WSi$_{2}$ (No. 139), V_Si–C complex, C with 1 Si and 4 W neighbors, incl. Si vacancy formation, μ_C from CH$_{4}$ with H$_{2}$ as product, μ_Si from pure Si by DFT (r2SCAN) (remark: not checked against measurements; vacancy energies converge slowly with the cell's size in this crystal) → solution energy (without zero-point energy) 5.10 eV, solution energy (with zero-point energy) 4.50 eV
the aqueous cleavage of the In-P bond of InCl2(H2O)-PH2 (a cluster model of InP) by HF, 3 further explicit waters, etchant at 1 mol/L, a path on which the metal first binds the new group by r2SCAN-D4/SMD//B3LYP-D4 (remark: this method missed its lab check; includes the metal's uptake of water; the metal may hold too few waters) → Gibbs energy of the first transition state relative to the separated reactants (H transfer, 25 °C) 47.0 kJ/mol, Gibbs energy of the first intermediate relative to the separated reactants (with the bond whole and no new group other than water on the metal, 25 °C) 0.3 kJ/mol
Si2N2O (Cmc21), O on N's site, net spin 1 μB at charge -2 and 0 μB at charge -3 by DD-r2SCAN (remark: one charge is never the lowest (negative U)) → transition level above valence band (-2/-3) 7.02 eV, transition level below conduction band (-2/-3) 1.02 eV
AlSb (F-43m) with Ge on 1.56% of the Sb sites (2.7×10²⁰ cm⁻³), periodic array of neutral dopants, at the undoped r2SCAN+rVV10 lattice, no spin-orbit coupling by DFT (r2SCAN) (remark: not checked against measurements) → number of free holes per dopant 1
defect-free O site near the interface of a-SiO$_{2}$ on the β-Ga$_{2}$O$_{3}$($\bar{2}$01) surface, 0.4 Å into the amorphous SiO2 from interface 1, total charge +1, reaction: O-H → H on another O, sought towards the channel's middle by DFT (r2SCAN) (remark: one path at one site in one model; not checked against measurements) → reverse barrier 0.41 eV
amorphous gallium zinc oxide with an atomic Ga:Zn ratio of 5:1, Ga atom (bonded to 4 O; 3.06 Å from the defect) at interstitial H (charge -1; as H on metal; nearest metals Zn at 1.6 Å, Ga at 1.7 Å, Ga at 3.0 Å, Ga at 3.1 Å and Ga at 3.6 Å) by DFT (r2SCAN) (remark: such values missed their lab check; a learned potential made the glass; usually not the lowest form at this charge; the sign means little, as η is near 1) → quadrupole coupling C_Q of ⁷¹Ga 13.6 MHz, field-gradient asymmetry η 0.98
Hf_1 on W(110) by RPBE (remark: the same calculation in r2SCAN+rVV10 missed its lab check on barriers) → hopping diffusion barrier in the easiest direction 0.494 eV
Al(N(CH3)2) adsorbed on Al/Cu-terminated θ-CuAl2(101) by rev-vdW-DF2 → shortest bond from adsorbate Al to surface Cu 2.41 Å, shortest bond from adsorbate Al to surface Al 2.67 Å, shortest bond from adsorbate N to surface Al 2.06 Å, Al-N bond length within the adsorbate 1.95 Å, C-N bond length within the adsorbate 1.49 Å
zinc-blende BP (No. 216), palladium interstitial by hybrid DFT (HSE06) (remark: a lower state may be missing; a further charge may be stable; this method missed its lab check) → highest stable charge 1 e, lowest stable charge 0.00 e
Ge(111) surface with H termination, reaction GeH3SiH3(g) + H* → SiH3* + GeH4(g) (exchange with a surface group; the two bonds swap partners) at a surface Ge atom, 1.25 nm² supercell by transition-state theory on ωB97M-V//r2SCAN+rVV10 (remark: not checked against measurements) → log10 of the rate of crossing the barrier in s⁻¹ (from the gas at 1 Torr, per free site, 300 °C) -17.8, log10 of the rate of crossing the barrier in s⁻¹ (from the gas at 1 Torr, per free site, 400 °C) -14.7, log10 of the rate of crossing the barrier in s⁻¹ (from the gas at 1 Torr, per free site, 500 °C) -12.4, log10 of the rate constant of crossing the barrier in s⁻¹ (from the adsorbed state, 300 °C) -9.4, log10 of the rate constant of crossing the barrier in s⁻¹ (from the adsorbed state, 400 °C) -6.1, log10 of the rate constant of crossing the barrier in s⁻¹ (from the adsorbed state, 500 °C) -3.6
acid dissociation [Mg(C$_{3}$H$_{3}$O$_{4}$)(H$_{2}$O)$_{4}$]⁺ ⇌ [Mg(C$_{3}$H$_{2}$O$_{4}$)(H$_{2}$O)$_{4}$] + H⁺ in water, ligand, in any protonation state: malonate by LC-ωPBE-D3(BJ)/SMD//B3LYP-D4 with no outer waters and a literature proton hydration energy (remark: the same calculation in ωB97M-V/SMD missed its lab check; the method's mean absolute error on like measurements is 4.1 log units) → pKa at 25 °C 3.1
low-density a-InGaZnO$_{4}$ model with ρ = 4.75 g·cm⁻³, H atom (neighbours Ga at 1.57 Å (which has 3 O), In at 2.17 Å (5 O); nearest O at 2.54 and 2.72 Å) at an O vacancy with one H 3.6 Å away (charge 0; as H on metal; the missing O was bonded to 1 In, 2 Ga and 1 Zn; the metals nearest to the vacant site are Ga at 1.8 Å, Zn at 2.7 Å, Ga at 3.0 Å, Ga at 3.4 Å and Ga at 3.7 Å) by LAK on r2SCAN geometries (remark: a learned potential made the glass; this form is never the stable one in HSE06) → net s spin on the atom (in its PAW sphere) 0.002 electrons
HCO adsorbed on the (10$\bar{1}$5) face of ruthenium with an existing adlayer of 1.8 EtCp/nm², supercell area of 1.69 nm² by RPBE//rev-vdW-DF2 (remark: the same calculation in rev-vdW-DF2 missed its lab check on clean surfaces; the clean surface's cell may differ in width) → change in adsorption energy from the clean surface (positive if weaker) 0.01 eV
Zn$_{2}$SnO$_{4}$ (P$_{4122}$) with 6.25% of the Zn sites occupied by Zr (1.5×10²¹ cm⁻³), periodically repeated neutral dopants, site with 6 O neighbors and point symmetry 2, r2SCAN lattice constants of the pristine host, no SOC by LAK on r2SCAN geometries (remark: not checked against measurements; another form is close in energy, and other methods may prefer it) → shift on doping of the lowest level into which the valence band edge splits -0.428 eV, spectral weight of the lowest level into which the valence band edge splits 10 %, shift on doping of the second-lowest level into which the valence band edge splits -0.102 eV, spectral weight of the second-lowest level into which the valence band edge splits 45 %, shift on doping of the third-lowest level into which the valence band edge splits 0.048 eV, spectral weight of the third-lowest level into which the valence band edge splits 27 %
the aqueous oxidation of the Si-H bond of SiH(SiH3)2-H (a cluster model of silicon) by HOCl, 3 further explicit waters, etchant at 1 mol/L, one-step oxidation by DLPNO-CCSD(T)/CBS//B3LYP-D4 plus ωB97M-V/SMD solvation (remark: this method missed its lab check; only the oxidant's O transfer was searched, and its Cl transfer may be much faster) → log10 of the Eyring rate per bond in s⁻¹ (25 °C, 1 mol/L of etchant) -11.1
α-Al$_{2}$O$_{3}$ (No. 167), carbon-for-oxygen substitution neighboring a zirconium-for-aluminum substitution, charge 0, spin 1/2, about C1 symmetry, nucleus: O with 3 Al at 1.84 to 1.98 Å and 1 Zr at 2.08 Å, 4.05 Å from the atom with the most spin by PBEsol on HSE06 geometries → isotropic ¹⁷O hyperfine coupling a -17.1 MHz, axial ¹⁷O hyperfine coupling b (A∥ = a + 2b) -6.14 MHz, quadrupole coupling eQVzz/h of ¹⁷O 2.17 MHz, net spin on the atom (in its Voronoi cell) 0.035 electrons
Pd2Al3 (P-3m1), free-standing 0.8 nm thick (10-10) film, 7 atomic layers, both faces Al-terminated, 300 K, current along [0001] by DFT (r2SCAN) (remark: not checked against measurements) → ballistic conductance per width (Fermi level shifted by -0.2 eV) 3.00 G₀/nm, ballistic conductance per width (Fermi level shifted by -0.1 eV) 3.23 G₀/nm, ballistic conductance per width (Fermi level shifted by +0.1 eV) 2.99 G₀/nm, ballistic conductance per width (Fermi level shifted by +0.2 eV) 3.29 G₀/nm
RuSi (No. 221), vacancy-assisted aluminum migration, occupying the Ru lattice site, associated with a missing Ru atom by PBEsol on r2SCAN geometries (remark: not checked against measurements; may not be converged with the cell's size) → solute-vacancy binding energy (positive if they attract) 0.23 eV
adsorbate-free Pt(111) surface, ordered monolayer of the carboxylic acid C12H24O3 (R-COOH → RCOO* + ½ H2, R = 11-hydroxyundecyl), grafting density 3.75 molecules/nm², 1 per simulation cell by r2SCAN+rVV10 on rev-vdW-DF2 geometries (remark: not checked against measurements) → reaction energy per molecule (from the uncoated surface and the gas, negative if favourable) -1.30 eV, work function of the uncoated surface 5.84 eV
amorphous indium zinc oxide with an atomic In:Zn ratio of 1:2, O atom (bonded to 1 In and 3 Zn; 2.67 Å from the defect) at an O vacancy holding two H (charge +2; as one H on metal and a hydroxyl; the missing O was bonded to 1 In and 3 Zn; nearest metals Zn at 1.9 Å, Zn at 2.0 Å, In at 2.2 Å, Zn at 2.2 Å and Zn at 2.8 Å) by DFT (r2SCAN) (remark: not checked against measurements; a learned potential made the glass; without the cell's charged background, about 0.2 eV higher per unit of positive charge; with the core hole its sign may differ) → initial-state O 1s binding-energy shift (relative to its element's mean in the defect-free film) 0.41 eV, initial-state O 1s binding-energy shift (relative to the same atom without the defect) 0.33 eV
diamond (Fd-3m) with 0.781% of the C atoms replaced by Al (1.4×10²¹ cm⁻³), host at its undoped r2SCAN lattice constants, with an ordered array of neutral impurities by DFT (r2SCAN) → mean linear lattice strain if the cell were freed 0.474 %, linear lattice strain per dopant density 3.42 Å³
amorphous HfO2 with 6.7 OH per nm², then modified (OH replaced by F: 1.7 per nm²), recoil ejection of HfF from the surface, kick along the outward normal to the group HfF as a whole, which has 5 Hf-O bonds to the surface and whose Hf lies 3.22 Å below the highest atom, 1.19 nm² cell at 0 K by r2SCAN molecular dynamics (remark: not checked against measurements; may be off, as the trajectory didn't conserve energy well; a learned potential made the glass) → outward kinetic energy left to the HfFO(OH) once it has escaped (estimated after a recoil of 17.91 eV) 2.11 eV
hydroxylated α-cristobalite SiO$_{2}$(101) with 4.9 single silanols per nm², reaction O-H* + Cu(hfac)2 → O-Cu(hfac)* + Hhfac (first ligand exchange), 1.63 nm² supercell by rev-vdW-DF2//r2SCAN+rVV10 (remark: r2SCAN+rVV10 missed its lab check on barriers; crowded by its periodic images; the saddle may be that of another motion) → activation barrier (from the adsorbed state) 0.91 eV, transition-state energy (relative to the separated reactants) -0.11 eV, reverse barrier (from an intermediate) 0.17 eV
reaction Rh(acac)(cod)* → Rh(acac)* + cod* on Rh(111) precovered with 15.9 Zn per nm², 1.57 nm² cell, acac: acetylacetonate, cod: 1,5-cyclooctadiene by harmonic transition-state theory on rev-vdW-DF2 (remark: this method missed its lab check on clean surfaces' barriers; only an estimate, as no saddle converged; may be too fast, as any rise to the separated fragments isn't counted) → log10 of the forward rate constant in s⁻¹ (200 °C) -1.3, log10 of the forward rate constant in s⁻¹ (300 °C) 1.4, log10 of the forward rate constant in s⁻¹ (400 °C) 3.4, log10 of the reaction probability per collision from the gas (300 °C) -9.7
(2×1)-reconstructed Si(100) surface with each dimer atom capped by a single H, band of the Si-H stretch of SiH bonded to three Si (3 modes per cell) at the reacting site before the step Si-H* + Hf(NEt2)4 → Si-Hf(NEt2)3* + HNEt2, 1.2 nm² surface cell by DFT-PBEsol (remark: not checked against measurements) → infrared intensity (per cell, field normal to the surface) 41 km/mol
gaseous As(NH2), name: amidoarsenic by G0W0@ωB97X-D3(BJ)//ωB97X-D3(BJ) (remark: not checked against measurements; a ground state's spin is unsure) → binding energy of occupied level 7 (counted from the highest, with levels of like energy grouped) 17.0 eV, binding energy of occupied level 8 (counted from the highest, with levels of like energy grouped) 17.9 eV, binding energy of occupied level 9 (counted from the highest, with levels of like energy grouped) 19.1 eV, binding energy of occupied level 10 (counted from the highest, with levels of like energy grouped) 27.1 eV
hafnon (HfSiO$_{4}$), copper-for-hafnium substitution, charge +1, spin 2, about C1 symmetry, nucleus: O with 1 Si at 1.71 Å and 1 Hf at 2.39 Å, 2.45 Å from the atom with the most spin by PBEsol on HSE06 geometries (remark: a lower, rearranged state exists) → isotropic ¹⁷O hyperfine coupling a -8.88 MHz, axial ¹⁷O hyperfine coupling b (A∥ = a + 2b) -18.4 MHz, quadrupole coupling eQVzz/h of ¹⁷O -6.36 MHz, net spin on the atom (in its Voronoi cell) 0.565 electrons
180° wall between polar domains on the (11$\bar{2}$0) plane of wurtzite Zn$_{0.750}$Be$_{0.250}$O, a-plane (armchair) inversion domain boundary, one random occupation of 240 lattice sites by r2SCAN+rVV10 (remark: not checked against measurements) → wall energy 237 mJ/m², mean barrier for the wall to move one step, held flat 178 mJ/m²
amorphous indium gallium oxide with an atomic In:Ga ratio of 2:1, In atom (bonded to 6 O at 2.05 to 2.32 Å), pristine, quenched model 5 by r2SCAN with semicore states (remark: such values missed their lab check, which had only other elements; a learned potential made the glass) → quadrupole coupling C_Q of ¹¹⁵In -277 MHz
the aqueous cleavage of the Si-O bond of Si(CF3)(OH)2-OSiH3 (a cluster model of a low-k film or a silane's monolayer) by H3PO4, 3 further explicit waters, etchant at 1 mol/L, associative path by ωB97M-V/SMD//B3LYP-D4 (remark: this method missed its lab check) → Gibbs energy of the reactant complex relative to the separated reactants (25 °C) 18.6 kJ/mol, Gibbs energy of the first transition state relative to the separated reactants (Si-O forms, 25 °C) 31.4 kJ/mol, Gibbs energy of the first intermediate relative to the separated reactants (adduct, 25 °C) 25.7 kJ/mol, Gibbs energy of the second intermediate relative to the separated reactants (adduct, 25 °C) 37.3 kJ/mol, Gibbs energy of the third transition state relative to the separated reactants (Si-O breaks, 25 °C) 47.3 kJ/mol, Gibbs energy of the product complex relative to the separated reactants (25 °C) 28.7 kJ/mol
zinc-blende GaAs (No. 216), As vacancy, defect charge of +1 by PBEsol (partly with r2SCAN force constants) + T-matrix (remark: not checked against measurements; the defect's scattering is probably a little low; a charged defect's resonance can depend on the cell's size; a lower structure may have been missed; this charge state may not be the stable one) → lowest resonant phonon-scattering frequency (sharp or broad, from the scattering phase shifts) 1.4 THz
TaSi2 (P6222), S trapped at a vacancy of Ta, S next to 5 Si and 1 Ta by r2SCAN+rVV10 on rescaled r2SCAN geometries (remark: not checked against measurements) → binding energy of interstitial S to the vacancy (positive if they attract, without zero-point energy) 3.90 eV, binding energy of interstitial S to the vacancy (positive if they attract, with zero-point energy from r2SCAN) 3.91 eV